We ran HSE06 on a beryllium-for-titanium substitution in rhombohedral barium metatitanate (remark: this charge state isn't settled) and found that its Be–O nearest-neighbour bond length for charge +2 is 1.63 Å, its distance of the Be atom from the lattice site, charge +2 is 0.70 Å, its Be–O nearest-neighbour bond length for charge +1 is 1.64 Å, its distance of the Be atom from the lattice site, charge +1 is 0.67 Å, its Be–O nearest-neighbour bond length for charge -2 is 1.59 Å and its distance of the Be atom from the lattice site, charge -2 is 0.79 Å.